Computed values

crystal  space group  functional  electronic DOS at the Fermi energy [per eV per atom]
BaCu3Zn2  Cmcm  DFT-r2SCAN  0.42
Mg17IrZn11  Cm  DFT-r2SCAN  0.28